Simulation summary

[ωB97M-V/SMD//B3LYP-D4] aqueous-phase Si–H scission of Si(OH)3-H by the NH2O⁻ ion, with 3 extra explicit water molecules and 1 M etchant, via an associative route (remark: this method missed its lab check; in ωB97M-V/SMD it lies below a neighboring minimum, so is no barrier from that side): Gibbs energy of the third transition state relative to the separated reactants (H transfer, 25 °C) = 10.6 kJ/mol
[LC-ωPBE-D3(BJ)/SMD//B3LYP-D4] H2O2-induced Ti–N bond breaking without O–O dissociation at an oxidized titanium nitride surface in water (cluster model: Ti(OH)3-NH2), plus 3 explicit H2O, etchant conc. 1 M, route beginning with attachment of the incoming group to the metal (remark: this method missed its lab check; in ωB97M-V/SMD it lies below a neighboring minimum, so is no barrier from that side; includes the metal's uptake of water; the metal may hold too few waters): Gibbs energy of the third transition state relative to the separated reactants (H transfer, 25 °C) = -10.2 kJ/mol
[ωB97M-V/C-PCM//B3LYP-D4] the aqueous cleavage of the Si-N bond of SiF3-NHSiH3 (a cluster model of silicon nitride) by water, 6 further explicit waters, in pure water, associative path (remark: this method missed its lab check; no saddle was found, so a constrained structure stands in for it): Gibbs energy of the third transition state relative to the separated reactants (Si-N breaks, 25 °C) = -1.7 kJ/mol
[ωB97M-V/SMD//B3LYP-D4] NH3-assisted aqueous reaction Si(OSiH3)2(NH2)-NHSiH3 + H2O (Si–N cleavage, Si oxynitride cluster model), with 3 extra explicit water molecules and 1 M etchant, via an associative route (remark: this method missed its lab check; in ωB97M-V/SMD it lies below a neighboring minimum, so is no barrier from that side): Gibbs energy of the third transition state relative to the separated reactants (H transfer, 25 °C) = 9.8 kJ/mol
[ωB97M-V/C-PCM//B3LYP-D4] the aqueous cleavage of the Zr-O bond of ZrF3-OZr(OH)3 (a cluster model of ZrO2) by H2O2 (keeping its O-O bond), 3 further explicit waters, etchant at 1 mol/L, a path on which the metal first binds the new group (remark: this method missed its lab check; in ωB97M-V/SMD it lies below a neighboring minimum, so is no barrier from that side; includes the metal's uptake of water; the metal may hold too few waters; forms with a further bridge, which can be much lower, were left out): Gibbs energy of the third transition state relative to the separated reactants (H transfer, 25 °C) = -155.1 kJ/mol
[PBE0-D3(BJ)/SMD//B3LYP-D4] the aqueous cleavage of the Si-O bond of Si-OH at a corner of the cube Si8O12, whose other corners bear H (a cluster model of SiO2) by HF, 3 further explicit waters, etchant at 1 mol/L, associative path (remark: this method missed its lab check; in ωB97M-V/SMD it lies below a neighboring minimum, so is no barrier from that side): Gibbs energy of the third transition state relative to the separated reactants (Si-O breaks, 25 °C) = 51.7 kJ/mol
[LC-ωPBE-D3(BJ)/SMD//B3LYP-D4] the aqueous cleavage of the Si-O bond of Si(OH)F2-OH by HF with H3PO4, 3 further explicit waters, etchant at 1 mol/L, its parts already together, associative path (remark: this method missed its lab check; a structure keeps a stray imaginary mode): Gibbs energy of the third transition state relative to the separated reactants (Si-O breaks, 25 °C) = 28.5 kJ/mol
[ωB97M-V/SMD//B3LYP-D4] the aqueous cleavage of the Si-O bond of SiH2(GeH3)-OH (a cluster model of SiGe) by HF, 3 further explicit waters, etchant at 1 mol/L, associative path (remark: this method missed its lab check; no saddle was found, so a constrained structure stands in for it): Gibbs energy of the third transition state relative to the separated reactants (Si-O breaks, 25 °C) = 15.6 kJ/mol
[ωB97M-V/SMD//B3LYP-D4] the aqueous cleavage of the Si-N bond of Si(NHSiH3)(NH2)2-NHSiH3 (a cluster model of silicon nitride) by H2PO4⁻, 3 further explicit waters, etchant at 1 mol/L, associative path (remark: this method missed its lab check): Gibbs energy of the third transition state relative to the separated reactants (Si-N breaks, 25 °C) = 6.9 kJ/mol, Gibbs energy of the product complex relative to the separated reactants (25 °C) = -28.5 kJ/mol
[r2SCAN-D4/SMD//B3LYP-D4] reaction of Si(OSiH3)2(OH)–OSiH3 (model compound for SiO2) with H3PO4 and the H3O⁺ ion that cleaves the Si–O linkage in water, microsolvated by 3 additional H2O, c(preassociated etchant) = 1 mol/L, associative path (remark: this method missed its lab check; in ωB97M-V/SMD it lies below a neighboring minimum, so is no barrier from that side): Gibbs energy of the third transition state relative to the separated reactants (Si-O breaks, 25 °C) = 73.7 kJ/mol
[r2SCAN-D4/SMD//B3LYP-D4] the aqueous cleavage of the Si-N bond of SiF3-N(CH3)SiH3 (a cluster model of SiCN) by acid hydrolysis with H3O⁺, 3 further explicit waters, etchant at 1 mol/L, associative path (remark: this method missed its lab check; in ωB97M-V/SMD it lies below a neighboring minimum, so is no barrier from that side): Gibbs energy of the third transition state relative to the separated reactants (H transfer, 25 °C) = 5.7 kJ/mol
[ωB97M-V/C-PCM//B3LYP-D4] Si–Si scission by aqueous HF/H3O⁺ in SiH(OH)2-SiH3 (Si cluster model), microsolvated by 3 additional H2O, c(preassociated etchant) = 1 mol/L, associative path (remark: this method missed its lab check; in ωB97M-V/SMD it lies below a neighboring minimum, so is no barrier from that side): Gibbs energy of the third transition state relative to the separated reactants (3 H transfers, 25 °C) = 82.5 kJ/mol
[LC-ωPBE-D3(BJ)/SMD//B3LYP-D4] aqueous reaction of the HF2⁻ ion with NbO(OH)2-NHNbO(OH)2 (a model cluster for the oxidised surface of niobium nitride) that breaks the Nb–N bond, plus 3 explicit H2O, etchant conc. 1 M, route beginning with attachment of the incoming group to the metal (remark: this method missed its lab check; the vibrations don't confirm a saddle; includes the metal's uptake of water; the metal may hold too few waters; forms with a further bridge, which can be much lower, were left out): Gibbs energy of the third transition state relative to the separated reactants (Nb-N breaks, 25 °C) = -95.7 kJ/mol
[LC-ωPBE-D3(BJ)/SMD//B3LYP-D4] the aqueous oxidation of the In-P bond of In(OH)2(H2O)-PH2 (a cluster model of InP) by HO2⁻, 3 further explicit waters, etchant at 1 mol/L, multistep oxidation (remark: this method missed its lab check; includes the metal's uptake of water; the metal may hold too few waters): Gibbs energy of the third transition state relative to the separated reactants (In-P breaks and H transfer, 25 °C) = -320.4 kJ/mol
[r2SCAN-D4/SMD//B3LYP-D4] NH3-aided B-O hydrolysis step in the aqueous etching of borosilicate glass (cluster model BF2-OSi(OH)3), with 3 extra explicit water molecules and 1 M etchant, via an associative route (remark: this method missed its lab check; no saddle was found, so a constrained structure stands in for it): Gibbs energy of the third transition state relative to the separated reactants (B-O breaks, 25 °C) = -8.5 kJ/mol
[PBE0-D3(BJ)/SMD//B3LYP-D4] the aqueous cleavage of the Ti-N bond of Ti(OH)3-NHTi(OH)3 (a cluster model of the oxidised surface of a nitride of Ti) by HF2⁻ with NH4⁺, 3 further explicit waters, etchant at 1 mol/L, its parts already together, a path on which the metal first binds the new group (remark: this method missed its lab check; no saddle was found, so a constrained structure stands in for it; includes the metal's uptake of water; the metal may hold too few waters; forms with a further bridge, which can be much lower, were left out): Gibbs energy of the third transition state relative to the separated reactants (Ti-N breaks, 25 °C) = -48.3 kJ/mol